DFT results

| Crystal | System | Functional | Atoms-in-molecules (AIM) charge on Al in the ground state [e] | Al Bader charge (core-hole state, incl. hole charge) [e] |
|---|---|---|---|---|
| clean α-Al$_{2}$O$_{3}$(0001) | surface Al atom (bonded to 6 O; 1.0 Å below the surface's top heavy atom; one of 7 alike) | r2SCAN on r2SCAN+rVV10 geometries | 2.50 | 2.99 |